First-principles data

Q: What does rev-vdW-DF2//r2SCAN+rVV10 give for the reaction Al-O-H* + HfCl4 → Al-O-HfCl3* + HCl (next cycle's ligand exchange; following O-H* + AlMe3 → O-AlMe2* + CH4 and then O-AlMe2* + H2O → O-AlMe(OH)* + CH4 and then O-AlMe(OH)* + H2O → O-Al(OH)2* + CH4; the grafted Al is bonded to one O and one OH of the surface) on α-cristobalite SiO2(101) with 4.9 single silanols per nm² (1.63 nm² cell) (remark: r2SCAN+rVV10 missed its lab check on barriers)?
A: The Ea (relative to the adsorbed state) is 1.01 eV, the TS energy vs. separated reactants is -0.50 eV, the reverse barrier height with respect to the products in their adsorbed state is 0.01 eV and the overall reaction barrier, maximum energy rise from any state to a subsequent state, including product desorption is 1.21 eV.

Task: estimate the PBEsol (partly with r2SCAN force constants) + T-matrix and Boltzmann transport result for carbon vacancies in cubic diamond (C) (defect charge +2, conc. 1E20 cm-3, temp. 300 K, relaxation-time approx., w/o free-carrier scattering) (remark: the same calculation in r2SCAN missed its lab check on dopants that give free carriers; from a small supercell, whose images affect the defect strongly; a lower structure may have been missed; this charge state may not be the stable one).
Answer: phonon frequency f_50 at 50% of the accumulated κph 5.4 THz and phonon mean free path at 50% cumulative thermal conductivity 1400 nm

Task: estimate the r2SCAN+rVV10 result for parallel-stacked 3-layer WS2 with an AbA BcB AbA sequence (site letters run upward through the stack, cations lowercase and anions uppercase) (remark: not checked against measurements).
Answer: E_VBM(Γ) − E_vac (top side) -5.365 eV, proportion of the valence-band-edge state localised in layer 1 from the bottom 20 %, proportion of the valence-band-edge state localised in layer 2 from the bottom 60 %, proportion of the valence-band-edge state localised in layer 3 from the bottom 20 %, E_CBM at K w.r.t. the vacuum above the top surface -3.988 eV and layer 1 contribution to the CBM (layers counted from the bottom) 50 %

Q: What does rev-vdW-DF2 give for the reaction N2* → 2 N* on Al-terminated γ-TiAl(110) (remark: not checked against measurements)?
A: The energy change of the surface reaction, each species adsorbed on its own is -2.95 eV.

Q: What does r2SCAN on HSE06 geometries give for a substitutional indium dopant adjacent to a silicon vacancy (In(Si)–Va(Si)) in diamond cubic Si (space group Fd-3m, #227) (charge -2, spin 1/2, about C2h symmetry, nucleus: Si with 4 Si at 2.35 to 2.36 Å, 3.91 Å from the atom with the most spin, mean of 4 alike)?
A: The net spin within the atom's Voronoi cell is 0.015 electrons.

Task: estimate the harmonic transition-state theory on r2SCAN+rVV10//rev-vdW-DF2 result for the reaction I2* → 2 I* on Ni-terminated δ-Ni2Si(100) (axes b < a < c) (remark: the same calculation in rev-vdW-DF2 missed its lab check on barriers; the saddle is mainly another motion than the bond's breaking; a reactant or product has no intact minimum).
Answer: log10 of the site-normalized backward rate constant in s⁻¹ at unit coverages, 300 °C -12.6

Q: What does a collision-limit estimate on PBE0-D3(BJ) give for the gas-phase reaction Ir(Me-amd)(cod) → Ir(Me-amd) + cod (Me-amd: N,N'-dimethylacetamidinato, cod: 1,5-cyclooctadiene) (remark: not checked against measurements)?
A: The log₁₀ of the upper-bound high-pressure-limit rate coefficient in s⁻¹ at 200 °C is -32.5, the log₁₀ of the upper-bound high-pressure-limit rate coefficient in s⁻¹ at 300 °C is -23.2 and the log₁₀ of the upper-bound high-pressure-limit rate coefficient in s⁻¹ at 400 °C is -16.6.

Task: estimate the r2SCAN-D4/SMD//B3LYP-D4 result for acidic Ge–O hydrolysis (cluster: Ge(OH)3-OGe(OH)3, model for: GeO2, etchant: aq. H3O⁺) (microsolvated by 3 extra waters, 1 mol/L etchant, associative route) (remark: this method missed its lab check; probably too high, as the hydronium must stay beside the bond).
Answer: free energy of activation ΔG_act (25 °C, max. rise from reactants or any prior minimum) 45.9 kJ mol⁻¹ and log₁₀(k_TST/s⁻¹) per bond (25 °C, [etchant] = 1 M) 4.8